Calculated properties

Ir₅CuAl₄ (space group No. 123), under biaxial strain of -1.5% in the (001) plane, other dimensions fixed by MACE-MPA-0 (machine-learned potential) -> energy relative to the unstrained cell 11.60 meV/atom, mean in-plane stress, positive in tension -9.626 GPa
Y₆WS₁₂ (space group No. 148) by TASK -> hole mass (harmonic mean over directions) 0.705 m_e
MgZrCd (space group No. 129) by DFT (LDA) -> volume 20 Å³ per atom
MoRu₄Co₃ (space group No. 35) by PET-OMat-S (machine-learned potential) -> volume 13 Å³ per atom
Pd₂CuIn (space group No. 123) by hybrid DFT (HSE06) -> density of states within about 0.2 eV of the Fermi level 0.167 states/eV per atom, mean Fermi velocity 6.931 10⁵ m/s
Ag₂CdSnTe₄ (space group No. 121) by DFT-PBEsol -> lowest optical phonon at the zone centre (negative if imaginary) 27.61 cm⁻¹, reflectance at 589 nm 30.26 %, refractive index at 589 nm 3.215, extinction coefficient at 589 nm 0.822, refractive index at 193 nm 1.206, extinction coefficient at 193 nm 2.010
Nb₁₆AgAu (space group No. 12) by hybrid DFT (HSE06) -> calculated band gap 0.0 eV
Al₇P₆Sb (space group No. 8), at 1 GPa by DFT (r2SCAN) -> longest distance from Sb to its first shell of neighbours 2.613 Å, change in volume -1.151 %